Calculated properties

Q: What does r²SCAN+rVV10 give for one triplet O2 molecule in BPSG oxide with atomic ratios B/Si = 3/14 and P/Si = 2/14 (simulation cell Si28B6P4O75) (at one cell's lowest site, centred 2.84 Å from the nearest atom of the undisturbed glass, closest contact O to O 2.89 Å, at rest) (remark: the glass is a bond-switching model; the search can miss sites where the gas takes an electron or reacts)?
A: The net Bader charge on the molecule is -0.01 e, the spin moment on the molecule normalized to the free-molecule value is 0.99, the length of the intramolecular bond (r_intra) is 1.224 Å, the displacement of the most displaced atom of the amorphous host is 0.11 Å and the host strain energy is 0.01 eV.

Q: What does r²SCAN+rVV10 give for one NH3 molecule in H-containing amorphous SiOCN (11 at.% H, simulated as Si40O40N18C10H14) (at one cell's bottleneck, in a ring of 10 Si, 3 N and 7 O atoms, centred 2.12 Å from the nearest atom of the undisturbed glass, closest contact H to H 1.96 Å, at the transition state) (remark: the glass is a bond-switching model)?
A: The net Bader charge on the molecule is 0.02 e, the longest intramolecular bond length is 1.017 Å, the displacement of the most displaced atom of the amorphous host is 0.25 Å and the host strain energy is 0.11 eV.

Task: estimate the r²SCAN+rVV10 result for one CO molecule in bond-switching model of amorphous SiO2 at normal density (at one cell's lowest site, centred 3.26 Å from the nearest atom of the undisturbed glass, closest contact C to O 3.13 Å, at rest) (remark: the glass is a bond-switching model).
Answer: net Bader charge on the molecule -0.01 e, length of the intramolecular bond (r_intra) 1.136 Å, displacement of the most displaced atom of the amorphous host 0.03 Å and host strain energy 0.00 eV

Task: estimate the r²SCAN+rVV10 result for one H2O molecule in hydrogenated amorphous silicon, with 10% H (modelled as H12Si108) (at one cell's lowest site, centred 2.69 Å from the nearest atom of the undisturbed glass, closest contact H to H 1.89 Å, at rest) (remark: a learned potential made the glass; for the intact gas, which may also react with the glass).
Answer: net Bader charge on the molecule -0.04 e, longest intramolecular bond length 0.970 Å, displacement of the most displaced atom of the amorphous host 0.05 Å and host strain energy 0.01 eV

Task: estimate the r²SCAN+rVV10 result for one CO molecule in porous carbon-doped oxide (SiCOH) with a methyl-to-silicon ratio of 2:3 (Si27C18O45H54 supercell) (at one cell's lowest site, centred 2.96 Å from the nearest atom of the undisturbed glass, closest contact O to H 2.93 Å, at rest) (remark: the glass is a bond-switching model).
Answer: net Bader charge on the molecule 0.00 e, length of the intramolecular bond (r_intra) 1.136 Å, displacement of the most displaced atom of the amorphous host 0.20 Å and host strain energy 0.01 eV

Task: estimate the r²SCAN+rVV10 result for one H2O molecule in a-Ta2O5 (at one cell's lowest site, centred 2.3 Å from the nearest atom of the undisturbed glass, closest contact H to O 1.75 Å, at rest) (remark: a learned potential made the glass; for the intact gas, which may also react with the glass).
Answer: net Bader charge on the molecule 0.03 e, longest intramolecular bond length 0.991 Å, displacement of the most displaced atom of the amorphous host 0.37 Å and host strain energy 0.57 eV

Task: estimate the r²SCAN+rVV10 result for one H2O molecule in a-Ga2O3 (at one cell's lowest site, centred 2.59 Å from the nearest atom of the undisturbed glass, closest contact H to O 1.43 Å, at rest) (remark: a learned potential made the glass; bonds of the glass change; for the intact gas, which may also react with the glass).
Answer: net Bader charge on the molecule 0.01 e, longest intramolecular bond length 1.075 Å, displacement of the most displaced atom of the amorphous host 1.12 Å and host strain energy 1.38 eV

Q: What does r²SCAN+rVV10 give for one CH4 molecule in phosphosilicate glass with one P to eight Si (modelled as Si32P4O74) (at one cell's lowest site, centred 2.77 Å from the nearest atom of the undisturbed glass, closest contact H to O 2.48 Å, at rest) (remark: the glass is a bond-switching model)?
A: The net Bader charge on the molecule is 0.01 e, the longest intramolecular bond length is 1.092 Å, the displacement of the most displaced atom of the amorphous host is 0.24 Å and the host strain energy is 0.08 eV.

Q: What does r²SCAN+rVV10 give for one CH4 molecule in amorphous hydrogenated silicon nitride (SiN:H) with 20 atomic percent hydrogen (simulation cell Si44N62H26) (at one cell's lowest site, centred 1.91 Å from the nearest atom of the undisturbed glass, closest contact H to H 1.91 Å, at rest) (remark: the glass is a bond-switching model)?
A: The net Bader charge on the molecule is -0.02 e, the longest intramolecular bond length is 1.091 Å, the displacement of the most displaced atom of the amorphous host is 0.47 Å and the host strain energy is 0.22 eV.

Task: estimate the r²SCAN+rVV10 result for one HCl molecule in amorphous SiO2 network averaging 1/6 OH group per Si atom (model stoichiometry Si36O75H6) (at one cell's lowest site, centred 2.8 Å from the nearest atom of the undisturbed glass, closest contact H to O 1.86 Å, at rest) (remark: the glass is a bond-switching model).
Answer: net Bader charge on the molecule 0.00 e, length of the intramolecular bond (r_intra) 1.302 Å, displacement of the most displaced atom of the amorphous host 1.06 Å and host strain energy 0.09 eV

Q: What does r²SCAN+rVV10 give for one H2 molecule in H-containing amorphous SiBCN (8 at.% H, simulated as Si28B24N54C8H10) (at one cell's lowest site, centred 2.31 Å from the nearest atom of the undisturbed glass, closest contact H to H 2.31 Å, at rest) (remark: the glass is a bond-switching model; for the intact gas, which may also react with the glass)?
A: The net Bader charge on the molecule is 0.00 e, the length of the intramolecular bond (r_intra) is 0.749 Å, the displacement of the most displaced atom of the amorphous host is 0.03 Å and the host strain energy is 0.00 eV.

Task: estimate the r²SCAN+rVV10 result for one HF molecule in sp²-hybridized amorphous BN (at one cell's lowest site, centred 2.67 Å from the nearest atom of the undisturbed glass, closest contact H to N 1.68 Å, at rest) (remark: the glass is a bond-switching model; for the intact gas, which may also react with the glass).
Answer: net Bader charge on the molecule -0.09 e, length of the intramolecular bond (r_intra) 0.974 Å, displacement of the most displaced atom of the amorphous host 0.09 Å and host strain energy 0.06 eV

Q: What does r²SCAN+rVV10 give for one N2 molecule in hydrogenated amorphous carbon (a-C:H, 36 at.% H, C96H54 cell) (at one cell's bottleneck, in a ring of 26 C atoms, centred 1.4 Å from the nearest atom of the undisturbed glass, closest contact N to H 1.69 Å, at the transition state) (remark: the glass is a bond-switching model; for the intact gas, which may also react with the glass)?
A: The net Bader charge on the molecule is -0.13 e, the length of the intramolecular bond (r_intra) is 1.119 Å, the displacement of the most displaced atom of the amorphous host is 0.83 Å and the host strain energy is 0.66 eV.

Task: estimate the r²SCAN+rVV10 result for one N2 molecule in OSG (SiCOH) with a Si-CH2-Si to Si-O-Si ratio of 1:3 (Si32C16O48H32 cell) (at one cell's bottleneck, in a ring of 7 Si and 7 O atoms, centred 2.47 Å from the nearest atom of the undisturbed glass, closest contact N to O 2.69 Å, at the transition state) (remark: the glass is a bond-switching model).
Answer: net Bader charge on the molecule -0.01 e, length of the intramolecular bond (r_intra) 1.112 Å, displacement of the most displaced atom of the amorphous host 0.25 Å and host strain energy 0.20 eV

Task: estimate the r²SCAN+rVV10 result for one CO molecule in OSG (SiCOH) with one methyl group per Si atom (modeled as Si22C22O33H66) (at one cell's bottleneck, centred 1.5 Å from the nearest atom of the undisturbed glass, closest contact O to H 2.38 Å, at the transition state) (remark: the glass is a bond-switching model).
Answer: net Bader charge on the molecule -0.02 e, length of the intramolecular bond (r_intra) 1.138 Å, displacement of the most displaced atom of the amorphous host 2.09 Å and host strain energy 0.44 eV

Q: What does r²SCAN+rVV10 give for one H2O molecule in a-Al3O3N (at one cell's lowest site, centred 2.27 Å from the nearest atom of the undisturbed glass, closest contact H to O 1.58 Å, at rest) (remark: a learned potential made the glass; for the intact gas, which may also react with the glass)?
A: The net Bader charge on the molecule is -0.07 e, the longest intramolecular bond length is 1.013 Å, the displacement of the most displaced atom of the amorphous host is 0.33 Å and the host strain energy is 0.71 eV.

Task: estimate the r²SCAN+rVV10 result for one H2O molecule in hydrogenated amorphous silicon carbonitride (SiCN:H) with 21% H (modelled as Si46N32C26H28) (at one cell's lowest site, centred 2.02 Å from the nearest atom of the undisturbed glass, closest contact H to H 1.67 Å, at rest) (remark: the glass is a bond-switching model; bonds of the glass change; for the intact gas, which may also react with the glass).
Answer: net Bader charge on the molecule -0.09 e, longest intramolecular bond length 1.029 Å, displacement of the most displaced atom of the amorphous host 0.56 Å, host strain energy 0.59 eV and deformation energy E_def remaining after guest removal 0.05 eV

Task: estimate the r²SCAN+rVV10 result for one H2 molecule in a-Al2O3 (at one cell's lowest site, centred 2.08 Å from the nearest atom of the undisturbed glass, closest contact H to O 2.00 Å, at rest) (remark: a learned potential made the glass).
Answer: net Bader charge on the molecule -0.03 e, length of the intramolecular bond (r_intra) 0.759 Å, displacement of the most displaced atom of the amorphous host 0.07 Å and host strain energy 0.09 eV

Q: What does r²SCAN+rVV10 give for one N2 molecule in a-Si3N4 (at one cell's lowest site, centred 2.61 Å from the nearest atom of the undisturbed glass, closest contact N to Si 2.21 Å, at rest) (remark: a learned potential made the glass; for the intact gas, which may also react with the glass)?
A: The net Bader charge on the molecule is -0.17 e, the length of the intramolecular bond (r_intra) is 1.117 Å, the displacement of the most displaced atom of the amorphous host is 0.09 Å and the host strain energy is 0.16 eV.

Task: estimate the r²SCAN+rVV10 result for one H2O molecule in amorphous SiOₓ with x = 1.5 (modelled as Si44O66) (at one cell's lowest site, centred 2.77 Å from the nearest atom of the undisturbed glass, closest contact H to O 1.92 Å, at rest) (remark: the glass is a bond-switching model).
Answer: net Bader charge on the molecule 0.00 e, longest intramolecular bond length 0.971 Å, displacement of the most displaced atom of the amorphous host 0.05 Å and host strain energy 0.04 eV

Q: What does r²SCAN+rVV10 give for one H2 molecule in a-InGaZnO4 (at one cell's lowest site, centred 2.04 Å from the nearest atom of the undisturbed glass, closest contact H to O 1.99 Å, at rest) (remark: a learned potential made the glass; bonds of the glass change; for the intact gas, which may also react with the glass)?
A: The net Bader charge on the molecule is 0.00 e, the length of the intramolecular bond (r_intra) is 0.766 Å, the displacement of the most displaced atom of the amorphous host is 0.76 Å and the host strain energy is 0.11 eV.

Q: What does r²SCAN+rVV10 give for one H2 molecule in borosilicate glass with four B to 15 Si (modelled as Si30B8O72) (at one cell's lowest site, centred 2.98 Å from the nearest atom of the undisturbed glass, closest contact H to O 2.68 Å, at rest) (remark: the glass is a bond-switching model)?
A: The net Bader charge on the molecule is 0.00 e, the length of the intramolecular bond (r_intra) is 0.746 Å, the displacement of the most displaced atom of the amorphous host is 0.06 Å and the host strain energy is 0.00 eV.

Q: What does r²SCAN+rVV10 give for one HCl molecule in a-Si4O5N2 (at one cell's lowest site, centred 2.76 Å from the nearest atom of the undisturbed glass, closest contact H to O 1.61 Å, at rest) (remark: a learned potential made the glass; for the intact gas, which may also react with the glass)?
A: The net Bader charge on the molecule is -0.03 e, the length of the intramolecular bond (r_intra) is 1.321 Å, the displacement of the most displaced atom of the amorphous host is 0.13 Å and the host strain energy is 0.14 eV.

Task: estimate the r²SCAN+rVV10 result for one HF molecule in fluorinated silica glass (SiOF) at 7 at.% F (simulated as Si36F8O68) (at one cell's lowest site, centred 2.65 Å from the nearest atom of the undisturbed glass, closest contact H to O 1.71 Å, at rest) (remark: the glass is a bond-switching model).
Answer: net Bader charge on the molecule -0.04 e, length of the intramolecular bond (r_intra) 0.950 Å, displacement of the most displaced atom of the amorphous host 0.07 Å and host strain energy 0.06 eV